DFT results

Compound; Symmetry; Theory; Remark; Bulk modulus [GPa]; observed
Al₃As₂Sb; P3m1; PBE; -; 59; -
orthorhombic calcium chloride; Pnnm; LDA; -; 35; -
CSi3; P-4m2; AM05; -; 127; -
NaCl-type tin monosulfide; -; PBEsol; -; 61; SnS (alpha): bulk modulus = 36.6 GPa
Mo₄TaCN₄; P-6m2; PET-OMAD-S (machine-learned potential); -; 330; -
MgGaScO₄; R3m; MACE-MPA-0 (machine-learned potential); -; 153; -
NaMnH3; Pm-3m; SevenNet-0 (machine-learned potential); not the ground state; 56; -
NiZnSb₂; P-3m1; PET-OMat-S (machine-learned potential); -; 72; -
wurtzite aluminum arsenide; -; PBE; -; 67; AlAs (zincblende, F-43m): bulk modulus = 77 GPa
wurtzite gallium arsenide; -; PBE+D3; -; 65; GaAs (F-43m): bulk modulus = 75.3 GPa (293 K)
PbSi₄C₅; R3m; PET-MAD-S 1.6 (machine-learned potential); -; 177; -
SiGe; R-3m; PBE; -; 75; -
Zn₂SeTe; P3m1; PBE; -; 48; -
MoWN₂; Pmm2; PBEsol; -; 388; -
BN (boron nitride); P6₃/mmc; LDA; -; 155; bulk modulus = 36.7 GPa (h-BN)
Tl₃AuNa₄; P-4m2; PET-OMAD-S (machine-learned potential); -; 27; -